First-principles data

## Sc-Ru-Zn compound Sc₂RuZn₄ in P4/nmm, Ga substituting for Zn (Ga_Zn), 1 out of 16
r2SCAN meta-GGA results
density of states within about 0.4 eV of the Fermi level: 0.293 states/eV per atom

## Cr₂Ti₆C₃N₅ in P1, F substituting for N (F_N) (site 4 of 5), 1 out of 10
HSE06 hybrid DFT results
density of states within about 0.4 eV of the Fermi level: 0.203 states/eV per atom
spin polarisation near the Fermi level: -24.00 %
net spin moment of the cell: 9.109 μB
largest spin moment on one atom: 2.425 μB

## La-Au-In compound LaAu₃In₄ in P4/mmm, Pd substituting for Au (Pd_Au) (5-fold site), 1 out of 12
DFT (PBEsol) results
density of states within about 0.4 eV of the Fermi level: 0.437 states/eV per atom

## Ba-La compound BaLa₄ in I4/mmm
r2SCAN meta-GGA results
density of states within about 0.4 eV of the Fermi level: 1.520 states/eV per atom

## titanium phosphide Ti₄P₃ in I4̄3d, As substituting for P (As_P), 1 out of 12
DFT-LDA results
density of states within about 0.4 eV of the Fermi level: 0.720 states/eV per atom

## Pd-Pt-Ni compound Pd₃PtNi₆ in Pm
r2SCAN meta-GGA results
density of states within about 0.4 eV of the Fermi level: 0.898 states/eV per atom
spin polarisation near the Fermi level: -64.21 %
largest spin moment on one atom: 1.011 μB
energy of mixing from Pt2Ni3 and Pd2Ni3 in the Pm structure: 8.311 meV/atom

## Ta-Mo compound Ta₇Mo in Pmmm, Nb substituting for Ta (Nb_Ta) (site 4 of 5), 1 out of 28
HISS results
density of states within about 0.4 eV of the Fermi level: 0.873 states/eV per atom

## SnHgAg₂Se₂Te₂ in Fmm2, Bi substituting for Sn (Bi_Sn), 1 out of 4
HSE06 hybrid DFT results
density of states within about 0.4 eV of the Fermi level: 0.176 states/eV per atom

## Heusler AlCu₂Sc, Ta substituting for Sc (Ta_Sc), 1 out of 8
N12 results
density of states within about 0.4 eV of the Fermi level: 0.337 states/eV per atom

## yttrium scandium rhodium silicide Y₃Sc₃RhSi₂ in P6̄2m
DFT (PBEsol) results
density of states within about 0.4 eV of the Fermi level: 1.101 states/eV per atom

## La-Pd-Ga-Sn compound La₂Pd₃Ga₄Sn in P4̄m2
MS1 results
density of states within about 0.4 eV of the Fermi level: 0.517 states/eV per atom

## strontium iridium oxide SrIr₂O₆ in P3̄1m, Fe substituting for Ir (Fe_Ir), 1 out of 6
DFT (PBEsol) results
density of states within about 0.4 eV of the Fermi level: 0.633 states/eV per atom
spin polarisation near the Fermi level: 3.84 %
largest spin moment on one atom: 1.881 μB

## La-Co-In compound LaCoIn₅ in P4/mmm, Zr substituting for La (Zr_La), 1 out of 4
DFT (PBEsol) results
density of states within about 0.4 eV of the Fermi level: 0.466 states/eV per atom

## ZrHfCN in P3m1
HSE06 hybrid DFT results
density of states within about 0.4 eV of the Fermi level: 0.200 states/eV per atom

## Pt₂Sn₂S₃Se₅ in P3m1, In substituting for Pt (In_Pt) (next to 6 Se), 1 out of 6
r2SCAN+rVV10 results
density of states within about 0.4 eV of the Fermi level: 0.199 states/eV per atom

## barium lanthanum aluminum germanide BaLaAl₂Ge₂ in P3̄m1
DFT (PBEsol) results
density of states within about 0.4 eV of the Fermi level: 0.459 states/eV per atom

## Nb-Mo-Sn compound NbMoSn₄ in I4/mcm
optB88-vdW results
density of states within about 0.4 eV of the Fermi level: 0.606 states/eV per atom

## ruthenium germanide Ru₃Ge₇ in Im3̄m
DFT-LDA results
density of states within about 0.4 eV of the Fermi level: 0.458 states/eV per atom

## PdCu3N in Pm-3m, S substituting for N, 1 in 8
sX-LDA results
density of states within about 0.4 eV of the Fermi level: 0.085 states/eV per atom

## GdPd2GaSi2 in Cmmm
PBEsol+SOC results
density of states within about 0.4 eV of the Fermi level: 0.571 states/eV per atom
largest spin moment on one atom: 6.719 μB
largest orbital moment on one atom, in size: 0.072 μB
energy of mixing from GdPd2Ga3 and GdPd2Si3 in the P6/mmm structure: -18.95 meV/atom

## Mg-Sc-Ag compound MgSc₄Ag₅ in P4/mmm
r2SCAN meta-GGA results
density of states within about 0.4 eV of the Fermi level: 0.747 states/eV per atom

## ytterbium manganese sulfide Yb₂MnS₄ in I4₁/amd, P substituting for S (P_S), 1 out of 16
r2SCAN meta-GGA results
remark: 4f moments left out
density of states within about 0.4 eV of the Fermi level: 0.131 states/eV per atom
spin polarisation near the Fermi level: 95.13 %
net spin moment of the cell: 19 μB
largest spin moment on one atom: 4.353 μB

## Pd-Ag compound Pd₄Ag₅ in C2/m, Cu substituting for Pd (Cu_Pd) (next to 8 Ag and 4 Pd), 1 out of 16
SG4 results
density of states within about 0.4 eV of the Fermi level: 0.470 states/eV per atom

## Mg-Ti-Cu compound MgTiCu₄ in F4̄3m, neutral Cu vacancy defect (v_Cu), calculated in a cell of 24 atoms
DFT (PBEsol) results
density of states within about 0.4 eV of the Fermi level: 0.724 states/eV per atom

## niobium tungsten aluminum nitride NbW₃Al₂N₆ in R3
DFT (PBEsol) results
density of states within about 0.4 eV of the Fermi level: 0.408 states/eV per atom
shear modulus (Hill average): 46.94 GPa
Young's modulus (Hill average): 132.8 GPa
elastic constant C11: 345.8 GPa
elastic constant C12: 198.6 GPa
elastic constant C13: 189.7 GPa

## scandium tin arsenide Sc₂SnAs in R3̄m, neutral Sc-on-As antisite (Sc_As), calculated in a cell of 28 atoms
r2SCAN meta-GGA results
density of states within about 0.4 eV of the Fermi level: 0.662 states/eV per atom

## titanium tantalum carbide TiTaC₂ in I4₁/amd
r2SCAN meta-GGA results
density of states within about 0.4 eV of the Fermi level: 0.266 states/eV per atom

## Zr3S in Cmcm, P substituting for S, 1 in 6
HSE06 hybrid DFT results
density of states within about 0.4 eV of the Fermi level: 0.452 states/eV per atom

## HfCu8In3 in P3m1
HSE06 hybrid DFT results
density of states within about 0.4 eV of the Fermi level: 0.254 states/eV per atom

## Hf-Al compound Hf₅Al₁₁ in P4mm, Zn substituting for Al (Zn_Al) (site 2 of 7), 1 out of 22
DFT (PBEsol) results
density of states within about 0.4 eV of the Fermi level: 0.368 states/eV per atom

## strontium lanthanum ruthenium germanide SrLaRu₂Ge₂ in P4mm, Zn substituting for Ge (Zn_Ge) (site 1 of 2), 1 out of 8
r2SCAN+SOC results
density of states within about 0.4 eV of the Fermi level: 0.577 states/eV per atom

## iridium copper oxide Ir₄Cu₃O₁₂ in Im3̄, neutral Cu vacancy defect (v_Cu), calculated in a cell of 38 atoms
DFT (PBEsol) results
density of states within about 0.4 eV of the Fermi level: 0.815 states/eV per atom